Simulation summary

crystal  symmetry  case  functional  remark  result
cubic Mo  Im-3m  Si_Mo + N_i defect complex, supercell with 108 lattice sites  RPBE on rescaled r2SCAN geometries  not checked against measurements; the interaction reaches far, so further shells and periodic images may matter  E_bind for the most energetically favourable geometry found (positive if bound) 0.603 eV
HCO adsorbed on Ir(111) precovered with 7.8 Cl per nm²  -  1.03 nm² cell  RPBE//rev-vdW-DF2  the same calculation in rev-vdW-DF2 missed its lab check on clean surfaces; the layer rearranges into a higher form than its reference, and a lower one may exist; the search may have missed a lower arrangement of the layer  reaction energy to form it from the gases CH4, H2O and H2 2.68 eV; adsorption energy difference from the bare surface (positive if weaker) 0.89 eV
diamond (Fd-3m) with N on 3.12% of the C sites (5.5×10²¹ cm⁻³)  -  periodic array of neutral dopants, at the undoped r2SCAN lattice, site symmetry 3m, no spin-orbit coupling  LAK on r2SCAN geometries  not checked against measurements  valence-band shift ΔEv relative to the undoped crystal, aligned at the host cores -0.076 eV; spectral weight retained by the valence band edge 93 %; N-projected weight of the valence-band edge 6.6 %; minority-minus-majority spin splitting of the valence band maximum (VBM) 0.074 eV; doping-induced conduction band edge shift (aligned at the host cores) -0.239 eV; unfolded weight at the conduction band edge Ec 61 %
SiO2(101) (α-cristobalite, 4.9 single silanols/nm²)  -  reaction O-H* + GeCl4 + NH3 → O-GeCl3* + NH3·HCl (first ligand exchange), calculated in a cell of 1.63 square nanometers  transition-state theory on HSE06-D3(BJ)//r2SCAN+rVV10  r2SCAN+rVV10 missed its lab check on barriers; the products lie above the transition state  log10 surface reaction rate constant (s⁻¹, from the adsorbed state, 100 °C) 8.5; log10 surface reaction rate constant (s⁻¹, from the adsorbed state, 200 °C) 9.0; log10 surface reaction rate constant (s⁻¹, from the adsorbed state, 300 °C) 9.3; log10 surface reaction rate constant (s⁻¹, from the adsorbed state, 400 °C) 9.6
amorphous oxide with a metal composition of In:Ga:Zn = 4:1:1  -  O atom (bonded to 4 In; 3.57 Å from the defect) at an O vacancy (charge 0; the missing O was bonded to 3 In; nearest metals In at 1.5 Å, In at 2.3 Å, In at 2.8 Å, In at 3.8 Å and In at 3.9 Å)  HSE06 on r2SCAN geometries  such values missed their lab check; a learned potential made the glass; includes a lasting rearrangement of the glass  electric quadrupole coupling constant C_Q of the O-17 nucleus -1.51 MHz
amorphous SrTiO3  -  reaction Sr-O + NH3 → Sr-NH2 + H-O of one molecule with one Sr-O bond, lowest found in a search over such bonds  rev-vdW-DF2 on r2SCAN+rVV10 geometries  barely checked against measurements; a learned potential made the glass; probably about 0.2 eV too low, to judge by coupled cluster on molecules; the search is unsure in glasses with a metal; the attacked bond doesn't fully break  barrier height ΔE‡ relative to the infinitely separated molecule and glass 0.35 eV
a-Ga2O3  -  13 O atoms (those within 4 Å of the defect) at an O vacancy (charge 0; the missing O was bonded to 3 Ga; nearest metals Ga at 1.7 Å, Ga at 1.7 Å, Ga at 2.1 Å, Ga at 3.1 Å and Ga at 3.2 Å)  r²SCAN  not checked against measurements; a learned potential made the glass  mean O 1s ΔBE (initial state, same atoms, defective minus defect-free) -0.03 eV
clean Cu(111)  -  surface Cu atom (bonded to 9 Cu, and to In of the adsorbate; level with the adsorbate-free surface's top heavy atom; one of 3 alike) beside the adsorbed product of the step InMe3 → InMe2* + Me*, surface coverage 1.14 nm⁻²  r2SCAN+rVV10  the product may have lower forms  minimum Cu–Cu bond length 2.49 Å; upper end of the Cu–Cu bond-length range 2.54 Å; distance from surface Cu to the bonded In atom of the adsorbate 2.66 Å